Simulation summary

Q: What does PET-MAD-S 1.6 (machine-learned potential) give for rock-salt scandium(III) nitride (space group Fm3̄m, cubic) ((111) in-plane biaxial strain of +1%)?
A: The lowest optical phonon at the zone centre (negative if imaginary) is 346.9 cm⁻¹.

Q: What does PBEsol give for BaPbSn₂O₆ (barium lead tin oxide) (space group Pmm2, orthorhombic)?
A: The formation energy is -1.9 eV/atom.

Task: estimate the GW (G0W0 from PBEsol) result for Ba₂CaWS₆ (barium calcium tungsten sulfide) (space group I4/m, tetragonal).
Answer: calculated band gap 0.9 eV

Task: estimate the HSE06@PBE result for Li₆InAuS₄ (lithium indium gold sulfide) (space group R3̄, rhombohedral).
Answer: calculated smallest direct gap 2.119 eV